Calculated properties

formula; symmetry; functional; imaginary part of the interband dielectric function at 3 eV; imaginary part of the interband dielectric function at 5 eV
ScMgAuIn; F-43m, no. 216; r²SCAN; 17; 6.0
Y3ZrIr4; P4/mmm, no. 123; r²SCAN; 9.6; 12